Relaxed structures from a DFT study of a Si dangling bond (backed by three Si, a centre of the Pb family) near the interface of HfO2/SiO2 on Si(110)

They can include metastable forms and reference structures, such as a clean host or a free molecule. Learned potentials proposed many of the starting structures, and made any amorphous part.

A reaction's end (H5Hf34O130Si122, net moment 1 μB), relaxed in r2SCAN:
291
Lattice="10.8885 0 0 0 11.549 0 -0.6497 0.8591 35.8661" pbc="T T T"
Si 8.485 2.466 0.205
Si 2.442 5.892 0.179
Si 2.521 9.895 0.231
Si 6.691 3.979 0.343
Si 7.987 6.019 0.271
Si 1.185 7.922 0.316
Si 6.681 7.997 0.282
Si 7.935 10.011 0.351
Si 1.174 0.254 0.508
Si 6.562 0.393 0.506
Si 2.589 2.121 0.459
Si 1.193 3.975 0.557
Si 3.938 5.991 2.091
Si 5.291 7.937 2.2
Si 3.874 9.837 2.209
Si 9.39 2.094 2.344
Si 5.325 4.07 2.273
Si 9.334 5.974 2.251
Si 10.725 7.911 2.278
Si 9.335 9.848 2.284
Si 5.218 0.222 2.382
Si 10.748 0.184 2.425
Si 3.93 2.164 2.367
Si 10.691 4.042 2.414
Si 2.584 5.996 4.109
Si 6.641 0.189 4.244
Si 7.979 2.124 4.218
Si 6.653 4.075 4.213
Si 8.003 6 4.191
Si 1.189 7.903 4.205
Si 6.617 7.906 4.164
Si 2.558 9.816 4.189
Si 7.996 9.815 4.22
Si 1.227 0.2 4.287
Si 2.536 2.162 4.255
Si 1.2 4.097 4.284
Si 5.274 0.207 6.146
Si 3.928 2.144 6.148
Si 9.36 2.139 6.149
Si 5.282 4.07 6.127
Si 3.909 5.985 6.089
Si 9.354 5.995 6.127
Si 5.274 7.9 6.095
Si 10.739 7.901 6.148
Si 3.927 9.824 6.121
Si 10.715 0.203 6.152
Si 10.72 4.074 6.203
Si 9.359 9.818 6.151
Si 1.221 0.203 8.024
Si 7.986 5.993 8.038
Si 6.604 7.898 8.029
Si 6.628 0.213 8.066
Si 2.571 2.139 8.07
Si 7.998 2.139 8.088
Si 1.204 4.057 8.131
Si 6.634 4.06 8.056
Si 2.577 5.97 8.065
Si 1.225 7.909 8.063
Si 2.58 9.831 8.064
Si 7.97 9.817 8.068
Si 9.409 6.005 9.908
Si 10.693 11.737 9.866
Si 3.89 2.146 10.023
Si 9.399 2.131 10.006
Si 5.309 4.035 10.006
Si 3.913 5.938 10.033
Si -0.142 7.926 9.972
Si 5.245 7.893 9.956
Si 3.908 9.836 10.034
Si 9.346 9.824 9.981
Si 5.268 11.762 9.987
Si -0.166 4.08 10.066
Si 6.852 4.027 11.813
Si 8.088 6.003 11.807
Si 6.699 7.883 11.785
Si 1.117 11.741 11.752
Si 2.362 2.178 11.851
Si 1.241 7.877 11.881
Si 8.03 9.83 11.95
Si 6.668 11.779 11.869
Si 8.113 2.065 11.984
Si 2.542 5.948 11.99
Si 2.52 9.854 11.976
Si 1.023 4.079 12.128
Si 5.366 4.103 13.536
Si 5.148 0.448 13.622
Si 3.822 2.348 13.603
Si 5.379 8.011 13.685
Si -0.127 11.716 13.709
Si 4.063 6.012 13.808
Si 9.281 6.005 13.815
Si -0.071 7.79 13.795
Si 4.097 9.931 13.757
Si 9.491 9.693 13.85
Si 9.227 1.903 14.121
Si 10.444 3.999 14.162
O 1.244 11.851 14.677
H 5.85 0.723 14.879
H 8.286 6.225 14.903
O 6.359 8.332 14.965
O 3.272 2.787 15.133
O 5.623 3.955 15.208
O 0.846 7.811 15.197
O 3.496 5.482 15.3
O 8.759 9.338 15.296
O 8.241 1.479 15.405
O 3.857 9.714 15.386
O 0.263 4.237 15.666
Si 4.095 4.035 15.85
Si 7.275 9.229 15.94
O 6.841 10.789 16.112
Si 1.252 11.54 16.252
O 0.426 10.156 16.406
Si 7.612 0.583 16.629
Si 0.925 8.626 16.583
Si 3.446 9.919 16.913
O 2.694 11.359 16.948
O 0.497 1.162 17.008
Si -0.121 4.509 17.203
O 2.419 8.686 17.209
O 4.041 3.924 17.441
O 9.414 5.398 17.358
O 7.191 8.492 17.36
O 6.53 1.415 17.53
O 8.786 11.647 17.643
O -0.05 8.016 17.69
O 10.416 3.177 18.046
O 1.072 5.258 18.008
O 4.535 9.932 18.112
Si 0.474 1.933 18.404
O 7.056 5.884 18.644
Si 8.647 5.759 18.713
O 1.935 2.315 19.011
Si 6.515 1.802 19.114
O 8.985 7.333 19.176
Hf 6.855 7.937 19.19
Si 10.484 8.006 19.246
O 7.313 3.165 19.347
Hf 3.651 3.718 19.355
Hf 9.121 11.135 19.501
O -0.11 1.014 19.643
Si 1.258 5.551 19.615
O 4.776 7.907 19.669
Si 4.23 9.485 19.665
O 5.005 2.059 19.754
O 2.844 5.586 19.855
O 7.716 9.623 19.893
O 7.259 0.612 19.978
O 0.592 6.99 20.004
O 10.384 9.448 19.975
O 9.004 4.987 20.094
O 2.732 9.802 20.129
O 0.586 4.37 20.487
O 5.027 4.778 20.505
Hf 7.003 4.551 20.731
O 5.23 10.122 20.762
O 6.706 6.72 21.019
Hf 1.614 1.467 21.073
O 2.997 2.961 21.144
Hf 4.49 6.637 21.419
O 9.039 11.294 21.541
Hf 6.916 10.765 21.618
O 3.18 12.032 21.789
Hf 10.101 4.66 21.93
Hf 4.593 2.107 21.983
O 3.091 7.965 22.022
O 0.726 11.203 21.994
O 6.394 3.06 22.064
O 9.548 7.446 22.096
Hf 2.49 9.998 22.141
Hf 9.997 9.434 22.239
O 8.079 5.025 22.535
O 7.8 9.212 22.613
O 5.659 12.012 22.633
O 9.447 2.874 22.689
O 1.017 2.169 22.825
O 3.403 5.573 22.8
Hf 7.738 7.123 22.82
O 0.949 8.782 22.95
O 0.522 5.549 23.002
O 5.608 7.399 23.108
Hf 10.141 0.881 23.231
Hf 1.785 6.98 23.458
O 3.762 2.89 23.728
Hf 7.582 2.91 23.755
O 3.784 10.021 23.76
O 8.231 0.972 23.887
O 9.802 10.494 23.901
O 5.985 4.681 24.452
Hf 4.018 4.833 24.537
Hf 4.879 8.493 24.622
O 6.285 10.128 24.63
Hf 4.967 11.681 24.579
Hf 1.907 2.299 24.741
O 6.054 1.874 24.805
O 8.341 6.716 24.759
O 3.334 7.12 24.84
O 0.188 1.155 25.01
O 3.126 0.773 25.256
O 2.083 4.28 25.273
O 0.69 6.812 25.367
Hf 8.275 10.543 25.405
O 7.965 3.517 25.653
Hf 7.154 5.443 26.022
O 5.872 7.084 26.002
O 9.696 9.207 25.999
Hf 9.798 7.331 26.128
O 8.877 12.035 26.48
O 4.511 9.235 26.601
O 5.256 11.806 26.639
Hf 6.455 2.337 26.75
O 3.898 5.412 26.653
Hf 1.753 5.68 26.808
O 1.599 2.054 26.885
Hf -0.105 12.072 27.047
O 7.37 9.852 27.081
O 4.408 2.565 27.192
O 8.579 6.138 27.344
Hf 3.252 0.798 27.412
O 6.241 4.267 27.416
O 1.744 10.839 27.373
Hf 4.466 7.338 27.463
O 0.143 4.67 27.571
O 2.453 7.547 27.609
Hf 5.722 10.209 27.923
O -0.119 7.412 27.992
Hf 1.126 9.04 28.264
Hf 4.398 4.181 28.422
O 6.821 1.611 28.523
O -0.43 1.754 28.489
O 2.459 4.563 28.483
O -0.502 10.45 28.451
Hf 1.037 3.047 28.699
O 5.353 8.504 28.944
Hf 9.772 5.669 28.988
O 4.913 6.057 29.03
O 4.289 11.438 29.02
O 2.633 1.84 29.267
O 8.25 4.625 29.741
O 8.059 11.289 29.69
Si 9.525 10.627 29.822
Si 7.315 1.15 29.98
O 0.184 4.316 30.144
O 1.738 8.975 30.076
O 4.693 3.291 30.311
O 9.227 9.147 30.296
Hf 4.105 1.143 30.592
O 8.341 2.193 30.637
Hf 5.361 7.216 30.638
O 9.751 6.727 30.663
O -0.419 11.447 30.845
O 6.031 0.905 30.924
O 7.231 7.535 31.039
Si 8.169 3.743 31.084
Si 8.794 7.898 31.2
O 3.987 8.389 31.376
Si 2.392 8.481 31.492
O 0.405 2.29 31.671
Si 0.046 3.879 31.719
Si 5.191 4.042 31.714
O 4.824 5.589 31.71
O 6.787 3.899 31.897
O 1.78 7.035 31.892
Si -0.225 0.852 32.12
O 9.384 4.072 32.132
O 3.273 11.778 32.116
O 1.103 4.652 32.664
O 9.008 8.365 32.736
O 1.995 9.5 32.672
O 4.422 3.09 32.809
O 9.248 0.983 32.888
Si 2.276 11.019 33.139
O 0.843 11.763 33.139
Si 1.273 6.198 33.171
O -0.203 6.621 33.648
Si 9.571 7.694 34.073
Si 4.336 3.073 34.438
Si 8.902 1.028 34.456
O 2.268 6.432 34.454
O 2.762 10.952 34.697
O 7.85 2.212 34.815
O 2.791 3.022 34.898
O 5.041 4.452 34.939
O 8.381 6.932 34.861
O 8.255 11.155 34.901
O 5.075 1.752 35.038
O -0.619 8.83 34.991
H 5.135 8.851 34.953
O -0.613 1.369 35.218
H -0.254 4.699 35.183
H 8.83 4.297 35.547

A reaction's end (H5Hf34O130Si122, net moment 1 μB), relaxed in HSE06:
291
Lattice="10.8885 0 0 0 11.549 0 -0.6497 0.8591 35.8661" pbc="T T T"
Si 2.441 5.91 0.194
Si 7.998 6.019 0.289
Si 1.183 7.938 0.34
Si 6.675 7.975 0.299
Si 2.548 9.886 0.26
Si 6.767 3.957 0.352
Si 7.883 10.019 0.355
Si 6.477 0.365 0.539
Si 8.082 2.022 0.52
Si 2.584 2.136 0.458
Si 1.212 0.237 0.556
Si 1.253 4.008 0.699
Si 3.943 5.982 2.102
Si 5.301 7.927 2.226
Si 3.877 9.81 2.244
Si 5.35 4.071 2.27
Si 9.328 5.995 2.272
Si 10.717 7.928 2.293
Si 9.32 9.86 2.278
Si 5.176 0.204 2.425
Si 9.436 2.098 2.406
Si 3.929 2.178 2.373
Si 10.764 0.174 2.457
Si 10.674 4.068 2.452
Si 2.582 5.989 4.112
Si 6.656 4.077 4.224
Si 8.003 6.002 4.212
Si 1.182 7.896 4.216
Si 6.623 7.907 4.185
Si 2.556 9.801 4.209
Si 7.999 9.818 4.226
Si 1.242 0.194 4.312
Si 6.646 0.193 4.252
Si 7.988 2.129 4.253
Si 2.533 2.168 4.26
Si 1.191 4.096 4.314
Si 5.274 0.209 6.149
Si 3.927 2.145 6.149
Si 5.28 4.069 6.13
Si 3.906 5.984 6.092
Si 9.354 5.992 6.141
Si 5.273 7.897 6.106
Si 3.932 9.821 6.13
Si 10.717 0.203 6.165
Si 9.363 2.138 6.179
Si 10.719 4.074 6.233
Si 10.735 7.897 6.155
Si 9.362 9.819 6.153
Si 1.226 0.203 8.03
Si 7.981 5.99 8.042
Si 6.604 7.896 8.036
Si 6.626 0.211 8.066
Si 2.571 2.139 8.071
Si 7.993 2.138 8.103
Si 1.207 4.057 8.147
Si 6.63 4.058 8.058
Si 2.576 5.969 8.066
Si 1.227 7.908 8.062
Si 2.58 9.829 8.065
Si 7.968 9.816 8.064
Si 9.41 6.002 9.901
Si 10.693 11.736 9.865
Si 3.888 2.144 10.02
Si 9.4 2.129 10.009
Si 5.303 4.034 10.001
Si 3.911 5.937 10.03
Si -0.143 7.924 9.964
Si 5.24 7.892 9.955
Si 3.904 9.833 10.03
Si 9.348 9.823 9.97
Si 5.261 11.759 9.976
Si -0.166 4.078 10.072
Si 1.117 11.741 11.749
Si 2.364 2.176 11.847
Si 6.852 4.026 11.796
Si 8.083 6.002 11.79
Si 6.699 7.882 11.777
Si 6.663 11.773 11.848
Si 1.238 7.873 11.871
Si 8.027 9.828 11.929
Si 8.102 2.06 11.973
Si 2.539 5.945 11.984
Si 2.511 9.85 11.963
Si 1.023 4.076 12.126
Si 5.37 4.106 13.52
Si 5.147 0.438 13.598
Si 3.835 2.349 13.591
Si 5.378 8.011 13.673
Si 4.09 9.926 13.733
Si -0.14 11.715 13.694
Si 4.068 6.009 13.793
Si 9.274 5.997 13.793
Si -0.086 7.785 13.775
Si 9.482 9.691 13.828
Si 9.214 1.9 14.103
Si 10.434 3.993 14.14
O 1.221 11.862 14.666
H 5.866 0.683 14.849
H 8.285 6.21 14.885
O 6.342 8.343 14.96
O 3.293 2.789 15.119
O 5.632 3.964 15.187
O 0.82 7.8 15.179
O 3.509 5.48 15.284
O 8.74 9.338 15.264
O 8.242 1.48 15.394
O 3.842 9.709 15.358
O 0.233 4.227 15.649
Si 4.11 4.038 15.835
Si 7.267 9.236 15.928
O 6.847 10.797 16.11
Si 1.244 11.531 16.234
O 0.421 10.148 16.37
Si 7.62 0.589 16.623
Si 0.911 8.619 16.557
Si 3.432 9.904 16.885
O 2.686 11.343 16.922
O 0.503 1.142 17.013
Si -0.143 4.496 17.186
O 2.406 8.673 17.174
O 9.39 5.376 17.349
O 7.187 8.499 17.346
O 4.051 3.924 17.424
O 6.541 1.423 17.524
O 8.791 11.656 17.634
O -0.059 8.027 17.675
O 10.416 3.161 18.027
O 1.043 5.254 17.986
O 4.512 9.914 18.089
Si 0.48 1.928 18.396
O 7.05 5.891 18.641
Si 8.638 5.756 18.705
O 1.935 2.315 19.003
Si 6.524 1.809 19.105
O 8.982 7.33 19.155
Hf 6.857 7.943 19.175
Si 10.48 8.004 19.229
O 7.31 3.174 19.34
Hf 3.656 3.718 19.339
Hf 9.127 11.138 19.488
O -0.102 1.016 19.637
Si 1.242 5.542 19.589
Si 4.229 9.489 19.648
O 5.017 2.062 19.747
O 4.778 7.914 19.666
O 2.827 5.567 19.817
O 7.725 9.629 19.876
O 7.274 0.621 19.965
O 0.586 6.984 19.978
O 10.38 9.442 19.962
O 8.992 4.991 20.086
O 2.742 9.807 20.134
O 0.569 4.374 20.471
O 5.018 4.79 20.5
Hf 6.994 4.558 20.722
O 5.246 10.137 20.718
O 6.701 6.729 21.011
Hf 1.617 1.462 21.066
O 3.005 2.948 21.123
Hf 4.495 6.65 21.419
O 9.041 11.292 21.527
Hf 6.921 10.769 21.594
O 3.178 12.033 21.797
Hf 10.096 4.665 21.922
Hf 4.595 2.105 21.975
O 3.096 7.972 22.024
O 0.727 11.202 21.985
O 6.392 3.067 22.061
O 9.548 7.457 22.101
Hf 2.491 10 22.143
Hf 9.997 9.44 22.23
O 8.076 5.035 22.517
O 7.795 9.217 22.593
O 5.662 12.008 22.625
O 9.449 2.887 22.701
O 1.017 2.161 22.816
O 3.402 5.583 22.79
Hf 7.737 7.129 22.809
O 0.953 8.786 22.941
O 0.52 5.556 22.984
O 5.61 7.399 23.105
Hf 10.142 0.884 23.235
Hf 1.785 6.98 23.448
O 3.76 2.897 23.715
Hf 7.578 2.904 23.75
O 3.787 10.017 23.764
O 8.235 0.979 23.879
O 9.799 10.498 23.891
O 5.979 4.683 24.454
Hf 4.014 4.844 24.528
Hf 4.882 8.488 24.626
O 6.282 10.121 24.632
Hf 4.969 11.674 24.574
Hf 1.915 2.3 24.731
O 8.335 6.713 24.75
O 6.055 1.867 24.804
O 3.336 7.108 24.831
O 0.202 1.157 25.005
O 3.133 0.779 25.252
O 2.096 4.28 25.269
O 0.697 6.803 25.358
Hf 8.278 10.534 25.406
O 7.95 3.516 25.648
Hf 7.149 5.442 26.012
O 5.867 7.083 26.004
O 9.681 9.19 25.984
Hf 9.802 7.318 26.111
O 8.906 12.017 26.467
O 4.51 9.224 26.602
O 5.245 11.801 26.635
Hf 6.442 2.343 26.745
O 3.9 5.416 26.657
Hf 1.762 5.682 26.805
O 1.607 2.052 26.881
Hf -0.09 12.074 27.046
O 7.363 9.865 27.08
O 4.411 2.562 27.209
O 8.59 6.13 27.324
Hf 3.252 0.799 27.408
O 6.235 4.271 27.41
O 1.74 10.834 27.375
Hf 4.467 7.337 27.471
O 0.154 4.677 27.571
O 2.454 7.544 27.613
Hf 5.716 10.209 27.92
O -0.118 7.414 27.976
Hf 1.122 9.038 28.274
Hf 4.404 4.188 28.426
O 6.828 1.614 28.509
O -0.417 1.762 28.477
O 2.465 4.559 28.474
O -0.489 10.46 28.479
Hf 1.044 3.05 28.695
O 5.353 8.504 28.948
Hf 9.776 5.671 28.975
O 4.916 6.062 29.038
O 4.284 11.434 29.014
O 2.631 1.831 29.264
O 8.258 4.614 29.711
O 8.052 11.29 29.677
Si 9.519 10.641 29.838
Si 7.311 1.149 29.965
O 0.201 4.332 30.14
O 1.729 8.951 30.085
O 4.675 3.292 30.323
O 9.22 9.166 30.318
Hf 4.1 1.138 30.589
O 8.332 2.189 30.629
O 9.723 6.738 30.639
Hf 5.363 7.223 30.648
O 6.025 0.902 30.901
O -0.462 11.475 30.876
Si 8.167 3.741 31.055
O 7.223 7.569 31.076
Si 8.791 7.909 31.208
O 3.969 8.366 31.384
Si 2.379 8.478 31.507
O 0.406 2.311 31.669
Si 0.045 3.896 31.712
Si 5.19 4.044 31.718
O 4.832 5.59 31.71
O 6.787 3.905 31.867
O 1.748 7.051 31.939
Si -0.232 0.884 32.14
O 9.379 4.086 32.094
O 3.285 11.786 32.128
O 1.077 4.666 32.685
O 9.057 8.352 32.739
O 2.001 9.519 32.668
O 4.435 3.103 32.825
O 9.264 1.063 32.937
Si 2.28 11.032 33.144
O 0.856 11.783 33.123
Si 1.267 6.199 33.214
O -0.193 6.61 33.746
Si 9.586 7.713 34.099
Si 8.928 1.091 34.508
Si 4.353 3.064 34.453
H 9.125 4.401 34.463
O 2.279 6.433 34.483
O 2.747 10.946 34.706
O 8.054 2.393 34.916
O 2.807 3.088 34.922
O 8.37 6.995 34.876
O 8.169 11.26 34.907
O 5.011 1.693 35.025
O 5.12 4.41 34.954
H 9.592 4.617 35.006
H 5.118 8.811 34.979
O -0.607 8.858 35.005
O -0.554 1.244 35.249

A reaction's end (H5Hf34O130Si122, net moment 1 μB), relaxed in HSE06:
291
Lattice="10.8885 0 0 0 11.549 0 -0.6497 0.8591 35.8661" pbc="T T T"
Si 8.506 2.486 0.233
Si 2.436 5.892 0.201
Si 2.522 9.891 0.239
Si 7.986 6.024 0.302
Si 1.177 7.921 0.331
Si 6.685 8.003 0.303
Si 6.699 3.983 0.374
Si 7.935 10.021 0.368
Si 1.185 0.253 0.528
Si 6.567 0.406 0.525
Si 2.597 2.123 0.481
Si 1.196 3.971 0.579
Si 3.938 5.992 2.104
Si 5.29 7.938 2.212
Si 3.873 9.835 2.216
Si 5.322 4.07 2.293
Si 9.337 5.977 2.27
Si 10.721 7.915 2.291
Si 9.336 9.853 2.295
Si 5.213 0.221 2.392
Si 10.753 0.184 2.44
Si 9.396 2.093 2.366
Si 3.932 2.164 2.389
Si 10.691 4.043 2.432
Si 2.584 5.998 4.115
Si 6.639 0.188 4.248
Si 7.975 2.124 4.227
Si 6.653 4.077 4.224
Si 8.001 6.001 4.201
Si 1.188 7.903 4.211
Si 6.616 7.906 4.172
Si 2.557 9.815 4.194
Si 7.994 9.816 4.226
Si 1.229 0.2 4.299
Si 2.531 2.163 4.268
Si 1.2 4.099 4.296
Si 5.271 0.207 6.144
Si 5.279 4.07 6.13
Si 3.908 5.986 6.091
Si 9.352 5.995 6.13
Si 5.271 7.9 6.098
Si 10.735 7.9 6.147
Si 3.926 9.823 6.12
Si 10.71 0.203 6.155
Si 3.927 2.144 6.152
Si 9.357 2.139 6.152
Si 10.716 4.074 6.208
Si 9.357 9.817 6.151
Si 1.22 0.202 8.02
Si 7.981 5.991 8.033
Si 6.601 7.896 8.028
Si 6.625 0.212 8.058
Si 2.566 2.139 8.067
Si 7.993 2.138 8.085
Si 1.201 4.056 8.13
Si 6.63 4.059 8.053
Si 2.572 5.969 8.06
Si 1.223 7.908 8.056
Si 2.575 9.829 8.056
Si 7.966 9.816 8.062
Si 9.407 6.003 9.894
Si 5.237 7.891 9.947
Si 10.691 11.736 9.857
Si 3.885 2.144 10.015
Si 9.396 2.129 9.997
Si 5.3 4.034 9.995
Si 3.907 5.936 10.024
Si -0.145 7.924 9.96
Si 3.901 9.833 10.021
Si 9.346 9.823 9.967
Si 5.259 11.76 9.968
Si -0.17 4.077 10.058
Si 1.114 11.74 11.742
Si 2.36 2.176 11.842
Si 6.848 4.025 11.79
Si 8.079 6.001 11.782
Si 6.695 7.882 11.77
Si 6.66 11.773 11.84
Si 1.236 7.872 11.866
Si 8.023 9.828 11.924
Si 8.099 2.059 11.963
Si 2.536 5.944 11.978
Si 2.509 9.85 11.955
Si 1.019 4.075 12.115
Si 5.367 4.105 13.515
Si 5.144 0.438 13.591
Si 3.831 2.348 13.586
Si 5.374 8.01 13.667
Si 4.088 9.925 13.727
Si -0.144 11.714 13.688
Si 4.064 6.008 13.787
Si 9.27 5.997 13.785
Si -0.09 7.784 13.769
Si 9.477 9.689 13.823
Si 9.21 1.899 14.096
Si 10.429 3.992 14.133
O 1.216 11.861 14.66
H 5.865 0.684 14.841
H 8.281 6.21 14.878
O 6.338 8.341 14.954
O 3.289 2.788 15.114
O 5.629 3.963 15.182
O 0.815 7.796 15.174
O 3.506 5.48 15.278
O 8.736 9.337 15.259
O 8.239 1.477 15.388
O 3.839 9.709 15.352
O 0.227 4.227 15.642
Si 4.106 4.038 15.83
Si 7.263 9.234 15.923
O 6.843 10.795 16.105
Si 1.239 11.529 16.228
O 0.417 10.145 16.363
Si 7.616 0.588 16.617
Si 0.907 8.616 16.552
Si 3.428 9.903 16.879
O 2.681 11.341 16.916
O 0.497 1.139 17.008
Si -0.149 4.494 17.18
O 2.402 8.671 17.167
O 9.384 5.374 17.345
O 7.182 8.498 17.342
O 4.046 3.924 17.418
O 6.538 1.422 17.519
O 8.786 11.653 17.63
O -0.062 8.026 17.672
O 10.41 3.159 18.02
O 1.037 5.251 17.982
O 4.506 9.912 18.084
Si 0.473 1.926 18.39
O 7.045 5.89 18.637
Si 8.633 5.754 18.701
O 1.929 2.313 18.997
Si 6.519 1.807 19.1
O 8.977 7.329 19.15
Hf 6.852 7.941 19.171
Si 10.475 8.002 19.225
O 7.305 3.172 19.337
Hf 3.649 3.717 19.333
Hf 9.12 11.135 19.483
O -0.109 1.014 19.632
Si 1.235 5.539 19.585
Si 4.223 9.487 19.644
O 5.012 2.06 19.741
O 4.773 7.913 19.662
O 2.82 5.565 19.813
O 7.718 9.627 19.874
O 7.268 0.619 19.96
O 0.579 6.981 19.975
O 10.374 9.439 19.959
O 8.987 4.99 20.082
O 2.736 9.804 20.129
O 0.563 4.371 20.468
O 5.011 4.788 20.495
Hf 6.987 4.557 20.718
O 5.239 10.137 20.714
O 6.696 6.727 21.008
Hf 1.61 1.461 21.06
O 2.998 2.947 21.117
Hf 4.488 6.648 21.414
O 9.035 11.29 21.523
Hf 6.915 10.767 21.591
O 3.171 12.032 21.791
Hf 10.089 4.663 21.919
Hf 4.589 2.103 21.968
O 3.09 7.97 22.022
O 0.72 11.201 21.98
O 6.385 3.066 22.058
O 9.54 7.455 22.099
Hf 2.483 9.998 22.137
Hf 9.99 9.438 22.228
O 8.07 5.033 22.512
O 7.787 9.215 22.592
O 5.655 12.008 22.622
O 9.441 2.887 22.7
O 1.009 2.16 22.81
O 3.396 5.581 22.785
Hf 7.731 7.126 22.808
O 0.946 8.784 22.937
O 0.514 5.554 22.98
O 5.603 7.395 23.1
Hf 10.134 0.883 23.23
Hf 1.778 6.978 23.445
O 3.754 2.894 23.709
Hf 7.569 2.903 23.749
O 3.779 10.017 23.758
O 8.226 0.977 23.872
O 9.793 10.498 23.889
O 5.973 4.678 24.453
Hf 4.009 4.84 24.523
Hf 4.872 8.487 24.618
O 6.273 10.121 24.63
Hf 4.959 11.675 24.569
Hf 1.906 2.299 24.724
O 8.328 6.703 24.749
O 6.049 1.864 24.807
O 3.329 7.106 24.829
O 0.195 1.157 24.999
O 3.124 0.78 25.247
O 2.088 4.278 25.262
O 0.688 6.799 25.357
Hf 8.268 10.531 25.403
O 7.943 3.512 25.648
Hf 7.141 5.438 26.014
O 5.86 7.081 25.997
O 9.661 9.179 25.976
Hf 9.793 7.31 26.113
O 8.901 12.015 26.458
O 4.497 9.221 26.589
O 5.231 11.8 26.63
Hf 6.439 2.338 26.748
O 3.894 5.408 26.652
Hf 1.755 5.676 26.799
O 1.599 2.054 26.877
Hf -0.097 12.074 27.04
O 7.353 9.875 27.084
O 4.409 2.558 27.216
O 8.58 6.125 27.328
Hf 3.242 0.801 27.404
O 6.231 4.265 27.414
O 1.734 10.833 27.367
Hf 4.455 7.333 27.458
O 0.144 4.679 27.573
O 2.442 7.538 27.603
Hf 5.697 10.208 27.91
O -0.131 7.418 27.978
Hf 1.117 9.037 28.269
Hf 4.397 4.187 28.428
O 6.841 1.595 28.504
O -0.425 1.761 28.472
O 2.457 4.558 28.472
O -0.493 10.457 28.47
Hf 1.034 3.052 28.692
O 5.329 8.505 28.934
Hf 9.766 5.674 28.983
O 4.906 6.064 29.029
O 4.275 11.435 29.009
O 2.625 1.836 29.262
O 8.251 4.624 29.734
O 8.076 11.293 29.707
Si 9.545 10.649 29.846
Si 7.319 1.147 29.969
O 0.182 4.321 30.142
O 1.742 8.957 30.073
O 4.675 3.294 30.328
O 9.273 9.18 30.358
Hf 4.098 1.141 30.582
O 8.327 2.198 30.637
O 9.721 6.742 30.646
Hf 5.36 7.231 30.634
O 6.023 0.901 30.893
O -0.407 11.488 30.856
O 7.223 7.594 31.019
Si 8.166 3.746 31.076
Si 8.788 7.917 31.21
O 3.98 8.384 31.383
Si 2.389 8.488 31.498
O 0.405 2.313 31.693
Si 0.041 3.897 31.719
Si 5.189 4.052 31.721
O 4.838 5.599 31.702
O 6.785 3.907 31.885
O 1.766 7.058 31.927
Si -0.218 0.877 32.141
O 9.377 4.084 32.12
O 3.283 11.799 32.127
O 1.091 4.673 32.665
O 2 9.529 32.656
O 4.433 3.123 32.837
O 8.985 8.336 32.758
O 9.259 1.001 32.916
Si 2.284 11.037 33.143
O 0.856 11.786 33.147
Si 1.263 6.208 33.194
O -0.212 6.616 33.679
Si 9.56 7.686 34.096
Si 8.909 1.035 34.482
Si 4.351 3.094 34.462
O 2.256 6.436 34.477
O 2.755 10.945 34.703
O 7.868 2.222 34.859
O 2.81 3.036 34.931
O 8.373 6.934 34.892
O 8.247 11.169 34.917
O 5.055 4.467 34.969
O -0.623 8.823 35.005
H 5.146 8.853 34.969
O 5.092 1.774 35.056
O -0.606 1.355 35.245
H -0.245 4.695 35.203
H 8.847 4.322 35.58
